DFT results

SCAN predicts that Li2PbCrO4 [I-42m] has an electron band mass of 1.01 m0.
DFT (PBEsol) predicts that Be3Pb3S2Se4 [Cm] (remark: doubtful) has an electron band mass of 0.76 m0.
DFT (PBEsol) gives AlAs4Ga4P [R3m] an electron band mass of 0.06 m0.
r2SCAN+D4 gives C2N2S2Se [Pnma] (at 1 GPa) an electron band mass of 0.74 m0.
DFT (PBEsol) predicts that Ag2Br3Cs [Cmcm] has an electron band mass of 0.32 m0.
TASK gives HfO2 [Pmn21] (shear strain of +3.38% between the [100] and [010] directions) an electron band mass of 1.09 m0.
r2SCAN+rVV10 gives beta-OPb (at 2 GPa) an electron band mass of 0.29 m0.
r2SCAN+D3(BJ) predicts that C8H5BrN2O6 [P-1] (remark: doubtful) has an electron band mass of 8.05 m0.